Calculated properties

Formula	Symmetry	System	Method	Remark	Result
Pd₂P	Fm-3m, cubic	cell parameters taken from Cu₂P	LDA (VWN)	-	electronic density of states near the Fermi level (within about 0.2 eV) 0.607 states/eV per atom; Fermi-surface average of vF 6.220 10⁵ m/s
ZrTiSe₄	C2/m, monoclinic	-	DFT-LDA	-	electronic density of states near the Fermi level (within about 0.2 eV) 0.184 states/eV per atom
Hf₂RhAu₃	P4mm, tetragonal	uniaxially strained by +1% along [110]	DFT-LDA	-	electronic density of states near the Fermi level (within about 0.2 eV) 0.446 states/eV per atom; total energy per atom referenced to zero strain 1.461 meV atom⁻¹; axial stress under uniaxial loading (tensile positive) 2.791 GPa
Hf₂Ge	I4/mcm, tetragonal	-	rev-vdW-DF2	-	electronic density of states near the Fermi level (within about 0.2 eV) 0.390 states/eV per atom
SrRhAs	P6₃/mmc, hexagonal	-	rSCAN	-	electronic density of states near the Fermi level (within about 0.2 eV) 0.916 states/eV per atom
W2TaAl	P42/mmc	-	r²SCAN	doubtful	electronic density of states near the Fermi level (within about 0.2 eV) 0.350 states/eV per atom
BaAg₄As₂	R-3m, rhombohedral	-	r2SCAN+rVV10	-	electronic density of states near the Fermi level (within about 0.2 eV) 0.090 states/eV per atom
B2 IrAl	Pm-3m, cubic	under biaxial strain of +2.25% in the (110) plane, other dimensions fixed	GGA-PBEsol	-	electronic density of states near the Fermi level (within about 0.2 eV) 0.332 states/eV per atom; Fermi-surface average of vF 3.352 10⁵ m/s; total energy per atom referenced to zero strain 22.50 meV atom⁻¹; half-trace of the in-plane stress tensor (compression negative) 11.25 GPa
Zr₃Ga	Pm-3n, cubic	cell parameters taken from Ti₃Ga	DFT-LDA	-	electronic density of states near the Fermi level (within about 0.2 eV) 0.900 states/eV per atom
ScCuSn	P63mc	on the lattice of ScPtSn	DFT-LDA	-	electronic density of states near the Fermi level (within about 0.2 eV) 0.213 states/eV per atom
CoCuGa₂	I-4m2, tetragonal	-	HSE12s	-	electronic density of states near the Fermi level (within about 0.2 eV) 0.197 states/eV per atom; Fermi-surface average of vF 7.242 10⁵ m/s
ScPtCoIn	F-43m, cubic	-	GAM	-	electronic density of states near the Fermi level (within about 0.2 eV) 0.380 states/eV per atom; Fermi-surface average of vF 5.105 10⁵ m/s; spin polarization P close to the Fermi level 30.81 %; isotropic shear modulus μ (Hill approximation) 67.44 GPa; Hill-averaged Young's modulus 169.0 GPa; elastic constant C11 169.1 GPa
V₃Te	Pm-3m, cubic	-	HISS	-	electronic density of states near the Fermi level (within about 0.2 eV) 0.436 states/eV per atom; Fermi-surface average of vF 4.003 10⁵ m/s
TaZr₂	Cmmm, orthorhombic	-	GGA-PBEsol	-	electronic density of states near the Fermi level (within about 0.2 eV) 1.723 states/eV per atom; polarization-averaged intraband plasma energy 5.954 eV; bulk resistivity × MFP, directional mean 5.695 10⁻¹⁶ Ω m²
YSn	Cmcm	-	GGA-PBEsol	-	electronic density of states near the Fermi level (within about 0.2 eV) 0.548 states/eV per atom; Fermi-surface average of vF 4.574 10⁵ m/s
VSe	P6₃/mmc, hexagonal	uniaxially strained by +1% along [0001]	r2SCAN-L	not the ground state	electronic density of states near the Fermi level (within about 0.2 eV) 0.335 states/eV per atom; Fermi-surface average of vF 2.748 10⁵ m/s; spin polarization P close to the Fermi level 8.26 %; largest atomic spin magnetic moment 2.537 μB
SiSn	R-3m, rhombohedral	-	HSE	-	electronic density of states near the Fermi level (within about 0.2 eV) 0.111 states/eV per atom
MgLaNi₂P₂	P-3m1, trigonal	(11-20)-plane biaxial strain: -1.5%	r²SCAN	-	electronic density of states near the Fermi level (within about 0.2 eV) 0.455 states/eV per atom; total energy per atom referenced to zero strain 4.796 meV atom⁻¹; half-trace of the in-plane stress tensor (compression negative) -3.372 GPa
Sr₂CuSi	Amm2, orthorhombic	-	r²SCAN	-	electronic density of states near the Fermi level (within about 0.2 eV) 0.555 states/eV per atom; Fermi-surface average of vF 3.562 10⁵ m/s; polarization-averaged intraband plasma energy 2.882 eV; bulk resistivity × MFP, directional mean 24.43 10⁻¹⁶ Ω m²
HfZr2RuN4	P-6m2	on the lattice of HfZr2TiN4	HSE	-	electronic density of states near the Fermi level (within about 0.2 eV) 0.315 states/eV per atom
AlTiTa	P4/nmm, tetragonal	-	HSE12s	-	electronic density of states near the Fermi level (within about 0.2 eV) 0.768 states/eV per atom
AgLaPtAu	R3m, rhombohedral	-	HSE	-	electronic density of states near the Fermi level (within about 0.2 eV) 0.286 states/eV per atom; Fermi-surface average of vF 7.274 10⁵ m/s
MgVGe	P4/nmm, tetragonal	P = 6 GPa	DFT-LDA	-	electronic density of states near the Fermi level (within about 0.2 eV) 0.477 states/eV per atom
ScPt₂Sn	P4/mmm, tetragonal	-	OFR2	-	electronic density of states near the Fermi level (within about 0.2 eV) 0.494 states/eV per atom; Fermi-surface average of vF 5.584 10⁵ m/s
LaFeCoP₂	I-4m2, tetragonal	-	optB88-vdW+U	-	electronic density of states near the Fermi level (within about 0.2 eV) 0.557 states/eV per atom
LaRuC₂	Amm2, orthorhombic	cell parameters taken from LaCoC₂	r²SCAN	-	electronic density of states near the Fermi level (within about 0.2 eV) 0.379 states/eV per atom; Fermi-surface average of vF 4.337 10⁵ m/s; polarization-averaged intraband plasma energy 3.986 eV; bulk resistivity × MFP, directional mean 15.46 10⁻¹⁶ Ω m²
MgSc₂C	R-3m, rhombohedral	cell parameters taken from MgSc₂O	r²SCAN	-	electronic density of states near the Fermi level (within about 0.2 eV) 0.646 states/eV per atom; Fermi-surface average of vF 2.577 10⁵ m/s; polarization-averaged intraband plasma energy 2.947 eV; basal-plane Drude plasma energy ħω_p 3.521 eV; ħω_p,c 1.126 eV; bulk resistivity × MFP, directional mean 19.50 10⁻¹⁶ Ω m²
Nb5Ir	Cmmm	-	WC	-	electronic density of states near the Fermi level (within about 0.2 eV) 0.743 states/eV per atom
ZrTiN2	Pmmn	-	DFT-LDA	-	electronic density of states near the Fermi level (within about 0.2 eV) 0.387 states/eV per atom
RhCo₂Sn	P4/mmm, tetragonal	-	HSEsol	-	electronic density of states near the Fermi level (within about 0.2 eV) 0.302 states/eV per atom; spin polarization P close to the Fermi level -14.06 %; largest atomic spin magnetic moment 1.905 μB
YIr	P6₃/mmc, hexagonal	cell parameters taken from LaIr	r²SCAN	doubtful	electronic density of states near the Fermi level (within about 0.2 eV) 0.869 states/eV per atom
VPd₂Ni	P4/mmm, tetragonal	cell parameters taken from VPd₂Au	PBEsol+SOC	-	electronic density of states near the Fermi level (within about 0.2 eV) 1.653 states/eV per atom; largest atomic spin magnetic moment 0.006 μB